Computed values

formula & symmetry & method & shear modulus G [GPa] & Young modulus [GPa] \\
\hline
NaHg2O2I & #66 & r2SCAN+rVV10 & 11 & 31 \\
LiAlH4 & #9 & DFT (r2SCAN) & 2.4 & 6 \\
trirutile CoTa2O6 & - & r2SCAN+U & 91 & 238 \\
V2GaN & P63/mmc & DFT (r2SCAN) & 106 & 265 \\